DFT results

## C₂MoTa [P6₃/mmc]
r2SCAN meta-GGA results
incompressibility: 342 GPa

## CoSbSe [Pmn2₁]
r2SCAN+rVV10 results
incompressibility: 115 GPa

## N₉O₃Zr₈ [R-3]
r2SCAN meta-GGA results
incompressibility: 212 GPa

## Br₂CaO₂Pb₂ [Pnma]
r2SCAN+rVV10 results
incompressibility: 19 GPa

## Al₇Co₅Cu₃Si [R3m]
r2SCAN meta-GGA results
incompressibility: 161 GPa

## CaI₁₂PtSc₆ [R-3]
r2SCAN+rVV10 results
incompressibility: 23 GPa

## B₄Mo₄Tl [Immm]
r2SCAN meta-GGA results
incompressibility: 173 GPa

## CaLa2ZrO6 [Ibca]
r2SCAN meta-GGA results
incompressibility: 126 GPa

## NaHfTi2N4 [P3m1]
r2SCAN meta-GGA results
incompressibility: 169 GPa

## GeO₆Ti₂ [I4/m]
r2SCAN meta-GGA results
incompressibility: 166 GPa

## As₅Sc₆Te [C2/m]
r2SCAN meta-GGA results
incompressibility: 88 GPa

## AsPtSc [F-43m]
r2SCAN meta-GGA results
incompressibility: 130 GPa